Computed values

clean β-Si₃N₄(0001) slab, N atom (in C4H11NSi; bonded to 2 C and Si, and to Si of the surface) of reacted SiMe3(NMe2) (split into C4H11NSi (on N and Si), H (on N) and CH3 (on Si)), surface coverage 0.67 nm⁻² / PBEsol ΔSCF on r2SCAN+rVV10 geometries (remark: not checked against measurements; the surface is metastable, as it has a lower form; other products may be lower) / N 1s core-level shift (CLS) from the N site with 2 C and one Si as nearest neighbors in an isolated DMATMS molecule: 2.72 eV
Ir(111), with a quarter layer of O in fcc hollows (2×2), N atom (in N2; bonded to N, and to Ir of the surface) of reacted N2O (split into N2 (on Ir) and O (on Ir)), coverage 0.98 per nm² / RPBE ΔSCF on r2SCAN+rVV10 geometries (remark: not checked against measurements; other products may be lower) / N 1s binding energy plus the adsorbate-free surface's work function, minus the same level's binding energy for N bonded to N in gas-phase N₂O: -2.42 eV